LDA on PBEsol geometries run on Al3Ru2 (space group I4/mmm), chemical (antisite) disorder, long-range order parameter 0.90, where 1 is ordered and 0 random, begun with parallel moments (remark: relaxed without spin) finished: mean size of an atom's magnetic moment = 0.01 μB, largest size of an atom's magnetic moment = 0.98 μB
DFT (PBEsol) run on NiAl (space group Pm-3m), randomly placed V atoms on Al sites, 11.8 per 100 lattice sites, or 24% of the Al sites, begun with parallel moments finished: mean size of an atom's magnetic moment = 0.06 μB, largest size of an atom's magnetic moment = 1.14 μB